Computed values

harmonic transition-state theory on rev-vdW-DF2 run on elementary step ZrBr4(ads) + H(ads) → ZrBr3(ads) + HBr(ads) on Si-terminated ZrSi2(021) with axes c < a < b (remark: this method missed its lab check on barriers; the path's real top is probably higher; only an estimate, as no saddle converged) finished: 200 °C forward rate constant per site at unit coverages, log10(k/s⁻¹) = -8.8, 300 °C forward rate constant per site at unit coverages, log10(k/s⁻¹) = -4.8, 400 °C forward rate constant per site at unit coverages, log10(k/s⁻¹) = -2.0, log10 of the reverse rate constant in s⁻¹ at 300 °C, per site at unit coverages = 4.4
harmonic transition-state theory on RPBE//rev-vdW-DF2 run on F loss from SiH2F* to give SiH2* and F* on the Si-terminated (210) facet of HfSi (axis convention b < c < a) finished: log10 of the rate constant of the forward reaction in s⁻¹ at 200 °C = 9.8, log10 of the rate constant of the forward reaction in s⁻¹ at 300 °C = 10.4, log10 of the rate constant of the forward reaction in s⁻¹ at 400 °C = 10.8, log10 of the reverse rate constant in s⁻¹ at 300 °C, per site at unit coverages = 5.9
harmonic transition-state theory on r2SCAN+rVV10//rev-vdW-DF2 run on dissociation of adsorbed CH3CH2OH to adsorbed CH2CH2OH and H on Mo(110) with 2.3 preadsorbed acetylacetonate ligands per nm², 1.75 nm² cell, acac: acetylacetonate (remark: the same calculation in rev-vdW-DF2 missed its lab check on clean surfaces' barriers; the layer has a lower arrangement that the search missed) finished: log10 of the rate constant of the forward reaction in s⁻¹ at 200 °C = 3.7, log10 of the rate constant of the forward reaction in s⁻¹ at 300 °C = 5.1, log10 of the rate constant of the forward reaction in s⁻¹ at 400 °C = 6.1, log10 of the reverse rate constant in s⁻¹ at 300 °C, per site at unit coverages = 2.0
harmonic transition-state theory on r2SCAN+rVV10//rev-vdW-DF2 run on reaction Co(tmeda)Cl2* → Co(CH3N(CH2)CH2CH2N(CH3)CH3)Cl2* + H* on Si-terminated CoSi2(111) precovered with 6.1 I per nm², 1.49 nm² cell, tmeda: tetramethylethylenediamine (remark: the same calculation in rev-vdW-DF2 missed its lab check on clean surfaces' barriers; an adsorbed state may be short-lived; the layer rearranges into a higher form than its reference, and a lower one may exist; the search may have missed a lower arrangement of the layer; the barrier may be too low, as DFT didn't follow the whole path; may be too fast, as any rise to the separated fragments isn't counted) finished: log10 of the rate constant of the forward reaction in s⁻¹ at 200 °C = 8.2, log10 of the rate constant of the forward reaction in s⁻¹ at 300 °C = 9.0, log10 of the rate constant of the forward reaction in s⁻¹ at 400 °C = 9.6
harmonic transition-state theory on RPBE//rev-vdW-DF2 run on reaction CH3C(O)2CHC(CH3)O* + O* → CH3C(O)2CHC(CH2)O* + OH* on the Rh(100) surface (remark: a lower path, on which other bonds change too, may exist) finished: 200 °C forward rate constant per site at unit coverages, log10(k/s⁻¹) = 1.9, 300 °C forward rate constant per site at unit coverages, log10(k/s⁻¹) = 3.6, 400 °C forward rate constant per site at unit coverages, log10(k/s⁻¹) = 4.8, log10 of the reverse rate constant in s⁻¹ at 300 °C, per site at unit coverages = 0.0
harmonic transition-state theory on r2SCAN+rVV10//rev-vdW-DF2 run on the reaction Ni(tmeda)Cl2* → Ni(CH3N(CH2)CH2CH2N(CH3)CH3)Cl2* + H* on Al/Ni-terminated NiAl(110) precovered with 11.0 H per nm², 1.64 nm² cell, tmeda: tetramethylethylenediamine (remark: the same calculation in rev-vdW-DF2 missed its lab check on clean surfaces' barriers; may be too fast, as any rise to the separated fragments isn't counted; may be bound too weakly, as this method favours another spin) finished: log10 of the rate constant of the forward reaction in s⁻¹ at 200 °C = -4.5, log10 of the rate constant of the forward reaction in s⁻¹ at 300 °C = -1.6, log10 of the rate constant of the forward reaction in s⁻¹ at 400 °C = 0.4
harmonic transition-state theory on RPBE//rev-vdW-DF2 run on Ti(N(CH3)2)4* → Ti(N(CH3)2)3* + N(CH3)2* on Si-terminated C54-TiSi2(111) with 13.2 H nm⁻² preadsorbed, 1.82 nm² surface supercell (remark: the surface itself rearranges; the layer rearranges into a lower form than its reference; the layer has a lower arrangement that the search missed; counts from the reactant's rearranged layer; the top may be too high, as its layer is in a higher form than the reactant's; the search may have missed a lower arrangement of the layer; may include a further rebuilding of the surface; may be too fast, as any rise to the separated fragments isn't counted; the reactant is unbound in this method, so this means little) finished: log10 of the rate constant of the forward reaction in s⁻¹ at 200 °C = -16.2, log10 of the rate constant of the forward reaction in s⁻¹ at 300 °C = -11.6, log10 of the rate constant of the forward reaction in s⁻¹ at 400 °C = -8.4
harmonic transition-state theory on RPBE//rev-vdW-DF2 run on elementary step SiH4(ads) + Cl(ads) → SiH3(ads) + HCl(ads) on tetragonal MoSi2(112) (Si termination) precovered with 4.8 Cl nm⁻², 1.24 nm² surface supercell (remark: the surface itself rearranges; the layer rearranges into a higher form than its reference, and a lower one may exist) finished: 200 °C forward rate constant per site at unit coverages, log10(k/s⁻¹) = -5.2, 300 °C forward rate constant per site at unit coverages, log10(k/s⁻¹) = -2.2, 400 °C forward rate constant per site at unit coverages, log10(k/s⁻¹) = 0.0, log10 of the reverse rate constant in s⁻¹ at 300 °C, per site at unit coverages = 4.2
harmonic transition-state theory on RPBE//rev-vdW-DF2 run on CH3OH(ad) → CH2OH(ad) + H(ad) on EtCp/Ru(10-15) (EtCp precoverage 1.8 × 10¹⁴ cm⁻²), 1.69 nm² surface supercell finished: log10 of the rate constant of the forward reaction in s⁻¹ at 200 °C = 6.7, log10 of the rate constant of the forward reaction in s⁻¹ at 300 °C = 7.8, log10 of the rate constant of the forward reaction in s⁻¹ at 400 °C = 8.5, log10 of the reverse rate constant in s⁻¹ at 300 °C, per site at unit coverages = 3.8
harmonic transition-state theory on RPBE//rev-vdW-DF2 run on reaction AlH3(N(CH3)3)* → AlH3* + N(CH3)3* on Al-terminated Al3Ta(110) precovered with 17.9 Ta per nm², 1.4 nm² surface supercell (remark: a bond is so stretched that an adsorbate may be little more than its pieces; an adsorbed state may be short-lived; it may split as it lands; may be too fast, as any rise to the separated fragments isn't counted; further bonds break past the saddle) finished: log10 of the rate constant of the forward reaction in s⁻¹ at 200 °C = 4.2, log10 of the rate constant of the forward reaction in s⁻¹ at 300 °C = 5.8, log10 of the rate constant of the forward reaction in s⁻¹ at 400 °C = 6.9
harmonic transition-state theory on RPBE//rev-vdW-DF2 run on CCHCHCCO* → CCHCHC* + CO* on Pt(111) finished: log10 of the rate constant of the forward reaction in s⁻¹ at 200 °C = 3.4, log10 of the rate constant of the forward reaction in s⁻¹ at 300 °C = 5.1, log10 of the rate constant of the forward reaction in s⁻¹ at 400 °C = 6.3, log10 of the reverse rate constant in s⁻¹ at 300 °C, per site at unit coverages = 0.1
harmonic transition-state theory on r2SCAN+rVV10//rev-vdW-DF2 run on elementary step BH2N(C(CH3)(NCH3))(CH3)* → BHN(C(CH3)(NCH3))(CH3)* + H* on the (111) surface of copper (remark: the same calculation in rev-vdW-DF2 missed its lab check on barriers; a lower, chelated state may have been missed) finished: log10 of the rate constant of the forward reaction in s⁻¹ at 200 °C = 6.6, log10 of the rate constant of the forward reaction in s⁻¹ at 300 °C = 7.8, log10 of the rate constant of the forward reaction in s⁻¹ at 400 °C = 8.7
harmonic transition-state theory on r2SCAN+rVV10//rev-vdW-DF2 run on loss of one H atom from adsorbed CH3CHCH to the surface, forming CH3CCH* and H*, on Si-terminated Mo5Si3(110) (remark: the same calculation in rev-vdW-DF2 missed its lab check on barriers) finished: log10 of the rate constant of the forward reaction in s⁻¹ at 200 °C = 7.4, log10 of the rate constant of the forward reaction in s⁻¹ at 300 °C = 8.3, log10 of the rate constant of the forward reaction in s⁻¹ at 400 °C = 9.0, log10 of the reverse rate constant in s⁻¹ at 300 °C, per site at unit coverages = 3.2
harmonic transition-state theory on rev-vdW-DF2 run on the reaction SiHCl3* → SiCl3* + H* on Si-terminated TaSi2(10-12) precovered with 3.9 N(CH3)2 per nm², 1.53 nm² cell (remark: this method missed its lab check on clean surfaces' barriers; the barrier may be too low, as DFT didn't follow the whole path; may be too fast, as any rise to the separated fragments isn't counted) finished: log10 of the rate constant of the forward reaction in s⁻¹ at 200 °C = 0.6, log10 of the rate constant of the forward reaction in s⁻¹ at 300 °C = 2.7, log10 of the rate constant of the forward reaction in s⁻¹ at 400 °C = 4.2, base-10 logarithm of the reaction probability per incident gas molecule at 300 °C, if not blocked by the layer = -10.6
harmonic transition-state theory on r2SCAN+rVV10//rev-vdW-DF2 run on the reaction CH3C(O)CHCCH* → CH2C(O)CHCCH* + H* on Sc/Si-terminated ScSi(010) (axes c < a < b) (remark: the same calculation in rev-vdW-DF2 missed its lab check on barriers) finished: log10 of the rate constant of the forward reaction in s⁻¹ at 200 °C = 1.9, log10 of the rate constant of the forward reaction in s⁻¹ at 300 °C = 3.7, log10 of the rate constant of the forward reaction in s⁻¹ at 400 °C = 5.0, log10 of the reverse rate constant in s⁻¹ at 300 °C, per site at unit coverages = 4.6
harmonic transition-state theory on rev-vdW-DF2 run on (hexafluoroacetylacetonato)(1,5-cyclooctadiene) Cu H-loss step Cu(hfac)(cod)* → Cu(cyclo[CH2CH2CHCHCH2CHCHCH])(hfac)* + H* on Al-terminated θ-CuAl2(001) precovered with 3.8 CH3 per nm², 1.83 nm² cell, cod: 1,5-cyclooctadiene, hfac: hexafluoroacetylacetonate (remark: this method missed its lab check on clean surfaces' barriers; the surface itself rearranges; a bond is so stretched that an adsorbate may be little more than its pieces; an adsorbed state may be short-lived; it may split as it lands; the search may have missed a lower arrangement of the layer; may be too fast, as any rise to the separated fragments isn't counted) finished: log10 of the rate constant of the forward reaction in s⁻¹ at 200 °C = -4.3, log10 of the rate constant of the forward reaction in s⁻¹ at 300 °C = -1.2, log10 of the rate constant of the forward reaction in s⁻¹ at 400 °C = 1.0
harmonic transition-state theory on optB88-vdW//rev-vdW-DF2 run on loss of one H atom from adsorbed CHCCC to the Al/Ru-terminated RuAl(110) surface, leaving CCCC* and H* (remark: the same calculation in rev-vdW-DF2 missed its lab check on barriers) finished: log10 of the rate constant of the forward reaction in s⁻¹ at 200 °C = 7.1, log10 of the rate constant of the forward reaction in s⁻¹ at 300 °C = 8.2, log10 of the rate constant of the forward reaction in s⁻¹ at 400 °C = 9.0, log10 of the reverse rate constant in s⁻¹ at 300 °C, per site at unit coverages = 7.1
harmonic transition-state theory on RPBE//rev-vdW-DF2 run on conversion of adsorbed HfI2 and adsorbed hydrogen into adsorbed HfI and adsorbed HI on Hf/N-terminated HfN(100) (remark: freeing the products takes more than this barrier; a reactant or product has no intact minimum) finished: 200 °C forward rate constant per site at unit coverages, log10(k/s⁻¹) = -19.0, 300 °C forward rate constant per site at unit coverages, log10(k/s⁻¹) = -13.4, 400 °C forward rate constant per site at unit coverages, log10(k/s⁻¹) = -9.4
harmonic transition-state theory on optB88-vdW//rev-vdW-DF2 run on SiHCl3* dissociation to SiCl3* and H* on the Ni/Si-terminated NiSi(111) surface at a preadsorbed Cl coverage of 6.9 nm⁻², 1.16 nm² surface supercell (remark: the same calculation in rev-vdW-DF2 missed its lab check on clean surfaces' barriers; the barrier may be too high, as the path starts above the reactants' lowest state; the layer rearranges into a higher form than its reference, and a lower one may exist; may be too fast, as any rise to the separated fragments isn't counted) finished: log10 of the rate constant of the forward reaction in s⁻¹ at 200 °C = -0.5, log10 of the rate constant of the forward reaction in s⁻¹ at 300 °C = 1.6, log10 of the rate constant of the forward reaction in s⁻¹ at 400 °C = 3.2, base-10 logarithm of the reaction probability per incident gas molecule at 300 °C, if not blocked by the layer = -10.1
harmonic transition-state theory on r2SCAN+rVV10//rev-vdW-DF2 run on splitting of surface-bound CoCl2 into surface-bound CoCl and Cl on the Al/Co-terminated (110) face of CoAl already carrying 14.3 adsorbed aluminum atoms per square nanometer, 0.91 nm² surface supercell (remark: the same calculation in rev-vdW-DF2 missed its lab check on clean surfaces' barriers; an adsorbed state may be short-lived; it may split as it lands; the slab's lower magnetic state isn't used; may be off by tenths of an eV, from the treatment of spin) finished: log10 of the rate constant of the forward reaction in s⁻¹ at 200 °C = 7.7, log10 of the rate constant of the forward reaction in s⁻¹ at 300 °C = 8.6, log10 of the rate constant of the forward reaction in s⁻¹ at 400 °C = 9.2
harmonic transition-state theory on rev-vdW-DF2 run on the reaction Sc(Me-amd)Cp2* → Sc(CH3NC(CH3)NCH2)Cp2* + H* on Al/Sc-terminated Al3Sc(111) precovered with 10.3 Sc per nm², 2.03 nm² cell, Me-amd: N,N'-dimethylacetamidinate (remark: this method missed its lab check on clean surfaces' barriers; the program warned about an electronic state; an adsorbate's ring lies on the surface, and has nearly left its metal; an adsorbed state may be short-lived; it may split as it lands; may be too fast, as any rise to the separated fragments isn't counted; further bonds break past the saddle) finished: log10 of the rate constant of the forward reaction in s⁻¹ at 200 °C = 12.0, log10 of the rate constant of the forward reaction in s⁻¹ at 300 °C = 12.1, log10 of the rate constant of the forward reaction in s⁻¹ at 400 °C = 12.3
harmonic transition-state theory on rev-vdW-DF2 run on the reaction Ir(EtCp)(CO)2* → Ir(CO)2* + (EtCp)* on Ir(111) precovered with 5.6 CO per nm², 1.61 nm² cell (remark: this method missed its lab check on clean surfaces' barriers; may be too fast, as any rise to the separated fragments isn't counted) finished: log10 of the rate constant of the forward reaction in s⁻¹ at 200 °C = 11.4, log10 of the rate constant of the forward reaction in s⁻¹ at 300 °C = 11.7, log10 of the rate constant of the forward reaction in s⁻¹ at 400 °C = 12.0
harmonic transition-state theory on r2SCAN+rVV10//rev-vdW-DF2 run on reaction Si2Cl6* → 2 SiCl3* on Co/Si-terminated CoSi(100) precovered with 1.9 (EtCp) per nm², 1.56 nm² surface supercell (remark: the same calculation in rev-vdW-DF2 missed its lab check on clean surfaces' barriers; the barrier may be far too high, as the top wasn't joined to the reactant; no saddle, as the path falls straight to the products; the slab's lower magnetic state isn't used; may be too fast, as any rise to the separated fragments isn't counted) finished: log10 of the rate constant of the forward reaction in s⁻¹ at 200 °C = 0.5, log10 of the rate constant of the forward reaction in s⁻¹ at 300 °C = 2.4, log10 of the rate constant of the forward reaction in s⁻¹ at 400 °C = 3.8, base-10 logarithm of the reaction probability per incident gas molecule at 300 °C, if not blocked by the layer = -2.9
harmonic transition-state theory on rev-vdW-DF2 run on reaction SiCl4* → SiCl3* + Cl* on Si-terminated IrSi(011) (axes b < a < c) precovered with 3.8 PF3 per nm², 1.57 nm² surface supercell (remark: this method missed its lab check on clean surfaces' barriers; may be too fast, as any rise to the separated fragments isn't counted) finished: log10 of the rate constant of the forward reaction in s⁻¹ at 200 °C = -3.5, log10 of the rate constant of the forward reaction in s⁻¹ at 300 °C = -0.8, log10 of the rate constant of the forward reaction in s⁻¹ at 400 °C = 1.1, base-10 logarithm of the reaction probability per incident gas molecule at 300 °C, if not blocked by the layer = -13.4